First-principles data

wurtzite GaN (P63mc), Pd on Ga's site, charge 0, spin 3/2, about C3v symmetry, nucleus: Ga with 4 N at 1.95 to 1.96 Å, 5.18 Å from the atom with the most spin / r2SCAN on HSE06 geometries / ⁶⁹Ga quadrupole coupling constant: 3.42 MHz / Voronoi atomic spin population ρ: 0.000 electrons